DFT results

Compound	Space group	System	Functional	Remark	Mean distance to the nearest neighbour [Å]	Distance between the film's outermost nuclei [Å]	Shortest distance between two atoms [Å]
Mg4YCu2	R-3m	(10-11)-oriented surface, 12.2-Å-thick slab	r²SCAN	-	2.663	11.41	2.547
MoAlSb	I4mm	(100) surface, 6.9 Å film	r²SCAN	-	2.734	5.403	2.646
Fe7Co	Fmmm	(110) surface, 7.9 Å film	GGA-PBEsol	doubtful	2.380	5.995	2.354
SrMg2Ir2	I4/mmm	(100)-oriented surface, 10.9-Å-thick slab	r²SCAN	-	2.649	8.979	2.407